With r²SCAN+D4, we obtain for SrMgAg (space group Pnma) (remark: doubtful: it includes the strain energy of another functional's geometry) a formation enthalpy of -0.21 eV/atom.

With HSE, we obtain for Zr5NbBC4 (space group C2/m) a formation enthalpy of -0.85 eV/atom.

Calculations on KScTi2O6 (space group C2/c) with MACE-MPA-0 (machine-learned potential) yield a formation enthalpy of -3.11 eV/atom.

Calculations on a Zn-on-Au substitution (ZnAu) in A15 Ta3Au (1 out of 8) with vdW-DF3-opt2 yield a density of states within about 0.4 eV of the Fermi energy of 1.050 states/eV per atom.

Calculations on a W-on-Sc substitution (WSc) (next to 4 Ga, 3 Pd and 1 Rh) in Sc4RhPdGa2 (space group R-3m) (1 out of 16) with GGA-PBEsol yield a substitution energy of 2.36 eV.

Calculations on a sheet of ZrSn2Se6 (space group P-31m) (2 layers) with HSE06+D3 yield a conduction band minimum below the vacuum level of 5.63 eV.

With HISS, we obtain for an ultrathin sheet of MgBi2Te4 a conduction band minimum below the vacuum level of 3.97 eV.

Calculations on MgScZnIn (space group F-43m) with r²SCAN yield an atomic volume of 19.9 Å³/atom.

With SCAN, we obtain for a neutral Na vacancy (VNa) in NaAlSi (space group P4/nmm) (periodic cell with 24 atoms) (remark: doubtful) a density of states within about 0.4 eV of the Fermi energy of 0.166 states/eV per atom.

With GGA-PBEsol, we obtain for Pd substituting for Cu in LaCu2Al3 (space group P6/mmm) (1 in 18) a substitution energy of -1.28 eV.

Calculations on the Ag5Cu (11-20) surface (space group P-3m1) (t_film = 8.5 Å) with HSE (remark: doubtful) yield a work function of 4.09 eV.

With DFT-LDA, we obtain for the (010) surface of MgCdSSe (space group Cm) (6.3 Å film) a conduction band minimum below the vacuum level of 3.95 eV.

Calculations on Y4ScCu5 (space group P4/mmm) with PET-MAD-S 1.6 (machine-learned potential) yield a formation enthalpy of -0.23 eV/atom.

With GGA-PBEsol, we obtain for a neutral Pd vacancy (VPd) (site 3 of 4) in PtPd9Au2 (space group P4/mmm) (periodic cell with 24 atoms) a density of states within about 0.4 eV of the Fermi energy of 1.476 states/eV per atom.

With DFT-LDA, we obtain for NiAl6 (space group R-3) a density of states within about 0.4 eV of the Fermi energy of 0.389 states/eV per atom.

Calculations on the neutral O interstitial (O_i) in cubic Laves phase YbAl2 (24-atom cell, Yb-rich growth conditions) with r²SCAN+D3(BJ)-ATM yield a formation energy E_f of -3.84 eV.